Task: estimate the HSE06-D3(BJ)//r2SCAN+rVV10 result for the reaction [C2H5O]* + MoO2Cl2 → Cl* + [C2H5O]MoO2Cl at a full inhibitor layer of ethanol (bound by EtOH + OH* → C2H5O* + H2O; 3.4 per nm²), less one molecule per cell, on amorphous SiO<sub>2</sub> film surface with an areal OH density of 4.1/nm² (supercell area of 1.45 nm²) (remark: not checked against measurements; one patch of a glass that a learned potential made; the slab has a lower form).
Answer: transition-state energy (relative to the separated reactants) 0.57 eV, activation barrier (from the adsorbed state) 1.31 eV, reaction energy (from the separated reactants to the adsorbed products) -0.03 eV and reaction energy (from the separated reactants to the separated products) 0.46 eV